| Formula | Symmetry | System | Theory | Remark | Result | experimental value |
|---|---|---|---|---|---|---|
| NbMoS4 | P-6m2 | -0.5% uniaxial strain along [11-20] | LDA | - | near-Fermi-level density of states (DOS, window half-width ≈ 0.2 eV) 0.431 states/eV per atom | - |
| InGaPSb | Pmn21 | on the lattice of InGaAsSb | PBEsol | doubtful | near-Fermi-level density of states (DOS, window half-width ≈ 0.2 eV) 0.034 states/eV per atom | - |
| nickel (Ni) | - | - | r2SCAN | - | near-Fermi-level density of states (DOS, window half-width ≈ 0.2 eV) 1.220 states/eV per atom; average v_F 3.563 10⁵ m/s; near-E_F spin polarization -77.27 %; G_VRH 108.3 GPa; Young's modulus (Voigt–Reuss–Hill average) 278.4 GPa; elastic stiffness c11 308.5 GPa | shear modulus 80 GPa, Young's modulus 215 GPa (99% Ni), C11 250 GPa (298 K) |
| Ba2Fe2OS2F2 | I4/mmm | - | PBE | - | near-Fermi-level density of states (DOS, window half-width ≈ 0.2 eV) 0.389 states/eV per atom; near-E_F spin polarization -32.15 %; largest atomic spin magnetic moment 3.307 μ_B | - |
| PbBi2RuO6 | Pmm2 | at 4 GPa | optB86b-vdW | - | near-Fermi-level density of states (DOS, window half-width ≈ 0.2 eV) 0.287 states/eV per atom | - |
| Y3ScCu4 | Im-3m | - | PBEsol | - | near-Fermi-level density of states (DOS, window half-width ≈ 0.2 eV) 0.642 states/eV per atom | - |
| Ti5Nb | Pmm2 | -3% biaxial strain in the (001) plane, other dimensions held | PBEsol | - | near-Fermi-level density of states (DOS, window half-width ≈ 0.2 eV) 1.143 states/eV per atom; average in-plane stress (tensile positive) -10.39 GPa | - |
| 1T-platinum(IV) selenide | P-3m1 | +1% biaxial strain in the (0001) plane | LDA | - | near-Fermi-level density of states (DOS, window half-width ≈ 0.2 eV) 0.248 states/eV per atom; strain energy 2.529 meV per atom; average in-plane stress (tensile positive) 2.086 GPa | - |
| Ti2Ta2Si3Ge | Pmm2 | +3.6% biaxial strain in the (001) plane | PBE | - | near-Fermi-level density of states (DOS, window half-width ≈ 0.2 eV) 0.536 states/eV per atom | - |
| γ′-Pt3Al | - | - | RPBE | - | near-Fermi-level density of states (DOS, window half-width ≈ 0.2 eV) 0.671 states/eV per atom; average v_F 3.880 10⁵ m/s | - |
| VAl2Ge | P4/mmm | - | PBEsol | - | near-Fermi-level density of states (DOS, window half-width ≈ 0.2 eV) 0.612 states/eV per atom; average v_F 3.936 10⁵ m/s; near-E_F spin polarization 4.47 %; largest atomic spin magnetic moment 1.117 μ_B | - |
| Ba2CeWS6 | P4/mmm | - | PBE | doubtful | near-Fermi-level density of states (DOS, window half-width ≈ 0.2 eV) 0.478 states/eV per atom | - |
| AgPt2YO4 | Immm | on the lattice of AgPt2BiO4 | PBEsol | - | near-Fermi-level density of states (DOS, window half-width ≈ 0.2 eV) 0.804 states/eV per atom | - |
| Al2PI | P-6m2 | - | rev-vdW-DF2 | - | near-Fermi-level density of states (DOS, window half-width ≈ 0.2 eV) 0.370 states/eV per atom | - |
| Heusler LiAg2In | - | - | rVV10 | - | near-Fermi-level density of states (DOS, window half-width ≈ 0.2 eV) 0.293 states/eV per atom; average v_F 12.02 10⁵ m/s | - |
| SrPd2Sb2 | I4/mmm | on the lattice of SrPd2As2 | PBEsol | - | near-Fermi-level density of states (DOS, window half-width ≈ 0.2 eV) 0.316 states/eV per atom | - |
| GaAl2NAs2 | Imm2 | - | revTPSS | - | near-Fermi-level density of states (DOS, window half-width ≈ 0.2 eV) 0.025 states/eV per atom | - |
| Au2Ga2SeTe3 | Pmm2 | at 4.5 GPa | PBEsol | - | near-Fermi-level density of states (DOS, window half-width ≈ 0.2 eV) 0.384 states/eV per atom | - |
| La2NiTiO6 | P4/mmm | - | PBEsol | - | near-Fermi-level density of states (DOS, window half-width ≈ 0.2 eV) 0.188 states/eV per atom; near-E_F spin polarization 5.98 % | - |
| TiNbGe4 | F222 | -4.5% biaxial strain in the (001) plane | PBEsol | - | near-Fermi-level density of states (DOS, window half-width ≈ 0.2 eV) 0.343 states/eV per atom; strain energy 59.85 meV per atom; average in-plane stress (tensile positive) -13.93 GPa | - |
| CuCrNI | R3m | at 2 GPa | LDA | not the ground state | near-Fermi-level density of states (DOS, window half-width ≈ 0.2 eV) 0.546 states/eV per atom; average v_F 2.492 10⁵ m/s; near-E_F spin polarization 62.14 %; largest atomic spin magnetic moment 3.220 μ_B | - |
| dhcp Al | P63/mmc | - | LDA | - | near-Fermi-level density of states (DOS, window half-width ≈ 0.2 eV) 0.398 states/eV per atom; average v_F 13.03 10⁵ m/s | - |
| InGaO2 | P-6m2 | - | PBE+D3(BJ) | doubtful | near-Fermi-level density of states (DOS, window half-width ≈ 0.2 eV) 0.090 states/eV per atom | - |
| NaZnGa8 | C2/m | - | LDA | doubtful | near-Fermi-level density of states (DOS, window half-width ≈ 0.2 eV) 0.284 states/eV per atom | - |
| CuInAsCl | - | isolated sheet | r2SCAN | doubtful | near-Fermi-level density of states (DOS, window half-width ≈ 0.2 eV) 0.414 states/eV per atom | - |
| TaNbAsP | Imm2 | -1% biaxial strain in the (001) plane | PBEsol | - | near-Fermi-level density of states (DOS, window half-width ≈ 0.2 eV) 0.166 states/eV per atom | - |
| TiRh | P4/mmm | +3.6% biaxial strain in the (001) plane, other dimensions held | PBE | - | near-Fermi-level density of states (DOS, window half-width ≈ 0.2 eV) 1.371 states/eV per atom; average v_F 3.233 10⁵ m/s; strain energy 43.97 meV per atom; average in-plane stress (tensile positive) 11.71 GPa | - |
| PtMoSe2Te2 | Pm | - | LDA | - | near-Fermi-level density of states (DOS, window half-width ≈ 0.2 eV) 0.686 states/eV per atom | - |
| IrCoSi2 | Pmc21 | - | PBE | - | near-Fermi-level density of states (DOS, window half-width ≈ 0.2 eV) 0.343 states/eV per atom | - |
| SnCSi6 | R3m | - | LDA (VWN) | - | near-Fermi-level density of states (DOS, window half-width ≈ 0.2 eV) 0.096 states/eV per atom | - |
| TaNb3CN3 | Pmm2 | +1% uniaxial strain along [001] | PBEsol | - | near-Fermi-level density of states (DOS, window half-width ≈ 0.2 eV) 0.377 states/eV per atom; strain energy 1.520 meV per atom; uniaxial stress σ (positive in tension) 4.536 GPa | - |
| Pd2GeSi | P21/m | +1.5% uniaxial strain along [010] | LAK | - | near-Fermi-level density of states (DOS, window half-width ≈ 0.2 eV) 0.251 states/eV per atom | - |